DFT results

Hf4Fe4Cu2Rh2AlIn3 (space group Fmm2), +1% biaxial strain in the (001) plane by HSE12s (remark: doubtful) => total magnetic moment per atom 0.34 μB per atom
CoCd₆ (space group R3̄, No. 148) by LDA => total magnetic moment per atom 0.10 μB per atom